Computed values

| Compound | Symmetry | Case | Theory | Atomic volume [Å^3/atom] |
|---|---|---|---|---|
| LaAg5 | P6/mmm | - | PBEsol | 20.5 |
| CuZr3N | Pmmm | - | GAM | 17.7 |
| ordered Cd0.25Zn0.75Se0.75Te0.25 | R3m | - | PBEsol | 25.1 |
| YCu6Sb | P4/mmm | - | MACE-MPA-0 (machine-learned potential) | 15.4 |
| ordered Zr0.5Ti1.5N | Imma | - | AM05 | 13.0 |
| Zn2Hf2BiSb | Imma | - | r²SCAN+D3(BJ) | 21.2 |
| Al7As5Sb2 | R3m | at 6 GPa | GFN1-xTB (tight binding) | 21.1 |
| Pt2CuZn | Pmmm | - | HISS+SOC | 13.8 |